Within r2SCAN+U, KSrCrF6 (P-31c, trigonal) is found to have a volume of 16.9 Å³ per atom.
Within r2SCAN+rVV10, C11H11NO6 (P-1, triclinic) is found to have a volume of 9.0 Å³ per atom.
Within DFT (r2SCAN), CaAg3O(PO4)3 (P21/m, monoclinic) is found to have a volume of 12.8 Å³ per atom.
Within r2SCAN+rVV10, ordered Cs0.5K0.5SH (Pm, monoclinic) is found to have a volume of 26.7 Å³ per atom.
Within DFT (r2SCAN), SrThN2 (P63/mmc, hexagonal) is found to have a volume of 18.3 Å³ per atom.
PrSi2 (I41/amd, tetragonal) was studied in DFT (r2SCAN), where its volume equals 21.2 Å³ per atom.
Within DFT (r2SCAN), Fe2AlSi (Pm-3m) is found to have a volume of 10.8 Å³ per atom.
Within r2SCAN+rVV10, K3Na3SnBr8 (R-3m, rhombohedral) is found to have a volume of 31.9 Å³ per atom.
YScPd2Bi2 (Pm) was studied in DFT (r2SCAN), where its volume equals 23.8 Å³ per atom.
Pd8InGa2 (C2/m) was studied in DFT (r2SCAN), where its volume equals 15.2 Å³ per atom.
Within DFT (r2SCAN), Ba3Sr2Pd2 (C2/m, monoclinic) is found to have a volume of 42.3 Å³ per atom.
PdZnInGa (I4mm, tetragonal) was studied in DFT (r2SCAN), where its volume equals 18.1 Å³ per atom.
Within DFT (r2SCAN), IrSi2 (Cmce, orthorhombic) is found to have a volume of 14.7 Å³ per atom.
Within DFT (r2SCAN), Rb2TlIrO4 (I-4m2, tetragonal) is found to have a volume of 19.4 Å³ per atom.
Within DFT (r2SCAN), CsBa2NpO5 (Immm, orthorhombic) is found to have a volume of 20.1 Å³ per atom.
Within DFT (r2SCAN), SrCu4Si (Cmmm) is found to have a volume of 15.7 Å³ per atom.